DFT results

| Compound | Space group | Functional | Density of states at the Fermi level [per eV per atom] |
|---|---|---|---|
| Mg2Ru5GaP2 | P4/mbm | r2SCAN | 0.55 |
| Co3Sn2 | Pnma | r2SCAN | 0.63 |
| Tl3Bi2CrTe6 | C2/m | r²SCAN+rVV10 | 0.027 |
| Ru2Y2B2C | No. 12 | r2SCAN | 0.35 |
| Ag5OF5 | No. 12 | r2SCAN | 0.30 |
| PdPt6Ag | Amm2 | r2SCAN | 1.47 |
| ZnSrSb2 | No. 139 | r²SCAN+rVV10 | 0.13 |
| Ba3ZnO | Pm-3m | r²SCAN+rVV10 | 0.53 |